Computed values

At the r2SCAN level, Ir3Cu [C2/m] shows a calculated energy gap including spin-orbit interaction of 0.00 eV. According to r2SCAN, Ca4Ag3Au2 [P-3m1] has a DOS at the Fermi level of 0.44 per eV per atom. At the r2SCAN+rVV10 level, OsTl2Br6 [I4/mmm, tetragonal] shows an average Bader volume per Tl atom of 30.7 Å^3, an average Bader volume per Os atom of 15.1 Å^3 and an average Bader volume per Br atom of 31.2 Å^3. At the r2SCAN+U+rVV10 level, Cr3SeBr7 [P3m1] shows a m_h (∥ ab) of 4.9 m₀ and a hole effective mass along [001] of 3.1 m₀. At the r2SCAN level, In2Pd8As [P4/mmm, tetragonal] shows a product of resistivity and electron mean free path along the least favourable axis of 26.7 ×10⁻¹⁶ Ω m². According to r2SCAN+U, CuCo2O4 [Imma] has a formation energy from the elements of -1.09 eV atom⁻¹. At the r2SCAN level, Ga2PtPdLa [P4/nmm, tetragonal] shows an ε_2^inter(3 eV) of 8.0 and an ε_2^inter(5 eV) of 6.7. According to r2SCAN, Ga2InY5 [I4/mcm, tetragonal] has a closest Ga–Ga contact distance of 2.71 angstrom, an Y–Ga nearest-neighbor distance of 3.07 angstrom and an Y–In nearest-neighbor distance of 3.28 angstrom. According to r2SCAN, Pt8Ga2As [P4/mmm] has a bulk modulus B_0 of 224 GPa. According to r2SCAN+U, V2OF5 [C2, monoclinic] has a magnetic moment of 0.38 μB per atom. At the r2SCAN level, stannite CoCu2SiS4 shows a mean atomic spin moment of cobalt including its induced spin density of 2.93 μB. According to r2SCAN, Pu2US5 [Pnma, orthorhombic] has a magnetic moment of 1.50 μB per atom.